First-principles data

[RPBE ΔSCF on r2SCAN+rVV10 geometries] bare Cu(111), B atom (in B2H5; bonded to 4 H and B) of the adsorbed product of the step B2H6 → H* + B2H5* (B2H6 dissociates at its B-H bond), coverage 1.14 per nm² (remark: its lab check passed, but had no case like this; the product may have lower forms): EB(B 1s) (EF = 0, calibrated to one experimental line) = 189.16 eV
[DFT (PBEsol)] α-cristobalite SiO2(101) with a single-silanol density of 4.9 nm⁻², band of the Si-O stretch of OH bonded to Si (mixed with the bend of OH bonded to Si; motion of the slab's own bonds; the lower in wavenumber of 2 such; 2 modes per cell) at the reacting site before the step O-H* + Ir(MeCp)(chd) → O-Ir(chd)* + MeCpH (chd = 1,3-cyclohexadiene), 1.6 nm² surface cell (remark: not checked against measurements): infrared band strength per cell for out-of-plane polarisation = 180 km/mol